First-principles data

Within transition-state theory on CCSD(T)//PBE0-D3(BJ), the gas-phase reaction SiMe2Cl2 + HF → SiMeFCl2 + CH4 (remark: not checked against measurements; the barrier from the reactants' complex may be much higher) is found to have a log10 k_eff (s⁻¹) per molecule at 100 Pa co-reactant pressure and 200 °C of -15.8, a log10 k_eff (s⁻¹) per molecule at 100 Pa co-reactant pressure and 300 °C of -12.6 and a log10 k_eff (s⁻¹) per molecule at 100 Pa co-reactant pressure and 400 °C of -10.3.